Simulation summary

* CaP (space group P-62m), S on P's site, site 4h at 1/3 2/3 0.2: r²SCAN with HSE06 band edges (remark: further charges may be stable) unpaired electron number in the q = 0 state 1, unpaired electron number in the q = -1 state 0.00
* Sb3O2S2 (space group C2/m): r²SCAN+rVV10 exfoliation energy 35.0 meV/Å², E_exfoliation 125 meV per atom, Fermi-level DOS of the isolated layer 0.28 per eV per atom, monolayer work function 5.23 eV, layer thickness between outermost atomic planes 3.44 angstrom
* B2 TaRu (space group Pm-3m), (110) surface, ending in TaRu over TaRu: r2SCAN site-projected magnetic moment of the outermost Ru atoms 0.00 Bohr magnetons
* C-type Y2O3, germanium–calcium defect pair (Ge_Y–Ca_Y): r2SCAN (remark: some electrons of Ca_Y–Ge_Y(-3) may be the host's own; some electrons of Ca_Y–Ge_Y(-4) may be the host's own) (3-/4-) thermodynamic transition level above the valence band edge 4.80 eV
* orthorhombic Mg2BO3F (space group Pnma), substitutional sulfur impurity at the fluorine site, under the most favorable growth conditions for the defect: r²SCAN with HSE06 band edges (remark: further charges may be stable) midgap formation energy 2.66 eV
* FePd5 (space group Cmmm), (110) surface, ending in half a plane of Fe over Pd: r2SCAN Fe surface-atom displacement along the outward normal, referenced to the slab center -0.38 angstrom
* orthorhombic GaY3S6 (space group Cmc2_1), (111) surface, Y termination above S, from the bulk band edges: HSE06 electron affinity (EA) 3.2 eV
* β-Si3N4 (space group P6_3/m), substitutional germanium impurity at the silicon site, under the most favorable growth conditions for the defect: r²SCAN with HSE06 band edges formation energy in the 0 charge state with the Fermi level at the valence band maximum 1.20 eV, formation energy in the -1 charge state with the Fermi level at the valence band maximum 6.75 eV, formation energy in the -2 charge state with the Fermi level at the valence band maximum 10.54 eV
* luzonite-type Ga0.75Al0.25As, (110) surface, GaAlAs2 termination above Ga2As2, from the bulk band edges: r2SCAN electron affinity (EA) 3.9 eV
* CuIn0.65Al0.35Te2 (space group I-42d), random-alloy phase: r²SCAN+rVV10 mean nearest-neighbour In–Te distance 2.80 angstrom, mean nearest-neighbour Al–Te distance 2.65 angstrom
* Li5NBr2 (space group Immm), (011) surface, ending in LiBr over Li, from the bulk band edges: HSE06 electron affinity (EA) 1.3 eV
* (NH4)2VOF4 (space group Pna21), (100) surface, ending in half a plane of H over NH2 (out of NH2V), O, 2 F (out of HF2), H (out of HF2), V (out of NH2V), H, H, half a plane of H and H, from the bulk band edges: HSE06 ionization energy 6.4 eV
* α-NaFeO2-type HfSrN2 (space group R-3m), nitrogen vacancy: r²SCAN with HSE06 band edges (remark: further charges may be stable) (3+/2+) thermodynamic transition level above the valence band edge 0.55 eV, (3+/2+) thermodynamic transition level below the conduction band edge 0.64 eV
* monoclinic WLa3O7 (space group P2_1/m), (001) surface, a half layer of O termination above O, from the bulk band edges: r²SCAN+U electron affinity (EA) 2.3 eV
* pyrope garnet Al2Mg3Si3O12, substitutional lithium impurity at the magnesium site: r²SCAN with HSE06 band edges (remark: further charges may be stable) zero-phonon transition energy for electron capture by the q = 0 defect 5.40 eV, relaxation energy for electron capture in charge state 0 1.82 eV, mean phonon energy ħω for electron capture at q = 0 73 meV, lower bound on the Huang–Rhys factor S for electron capture in charge state 0 24.9, classical electron capture barrier for charge state 0 1.77 eV, PL band maximum ħω_max for radiative capture of a CBM electron in charge state 0 3.58 eV
* Sr0.938Ni0.062O (space group Fm-3m), random-alloy phase: r2SCAN mixing energy 44.1 meV per atom, interaction parameter Ω 1.505 eV per shared site, net spin magnetic moment per atom 0.00 μB/atom, density 4.98 g/cm^3, relative excess volume V^E/V_Vegard 2.4 %
* tetragonal Sr4SbAsO (space group I4mm), strontium vacancy, 4b site (0, 0.5, 0.16): r²SCAN+rVV10 with HSE06 band edges (remark: further charges may be stable) (1-/2-) thermodynamic transition level above the valence band edge 0.39 eV, (1-/2-) thermodynamic transition level below the conduction band edge 1.35 eV
* matlockite-type SrClF, substitutional yttrium impurity at the strontium site, under the most favorable growth conditions for the defect: r²SCAN with HSE06 band edges (remark: further charges may be stable) formation energy in the +1 charge state with the Fermi level at the valence band maximum -5.16 eV
* hexagonal Ti2P (space group P-62m), (0001) surface, Ti3P termination above Ti3P2: r2SCAN WF 3.4 eV
* 4H-SiC (space group P6_3mc), carbon–aluminum defect pair (C_i–Al_Si): HSE06 defect magnetic moment μ in the q = +3 state 0 Bohr magnetons, defect magnetic moment μ in the q = +1 state 0 Bohr magnetons, defect magnetic moment μ in the q = 0 state 1 Bohr magnetons, defect magnetic moment μ in the q = -1 state 0 Bohr magnetons, defect magnetic moment μ in the q = -2 state 1 Bohr magnetons
* tetragonal Mn5SiB2 (space group I4/mcm), (101) surface, Mn termination above Si: r2SCAN WF 3.9 eV
* orthorhombic HfCaS3 (space group Pnma), substitutional manganese impurity at the hafnium site: HSE06 (0/1-) thermodynamic transition level above the valence band edge 0.36 eV, (0/1-) thermodynamic transition level below the conduction band edge 1.98 eV, (1-/2-) thermodynamic transition level above the valence band edge 0.71 eV, (1-/2-) thermodynamic transition level below the conduction band edge 1.63 eV
* hexagonal Co12Zr2P7 (space group P-6), (11-20) surface, Zr (out of Zr2P) termination above CoP and P and, on the other side, Co termination above ZrP (out of Zr2P), Co, CoP and CoP: r2SCAN mean surface energy γ 2.32 J m⁻², mean direction-averaged surface stress (tensile positive) 0.1 N/m
* orthorhombic NiScGe (space group Pnma), interstitial germanium (Ge_i) diffusion, path: the easiest: r²SCAN on a learned potential's paths migration energy 1.22 eV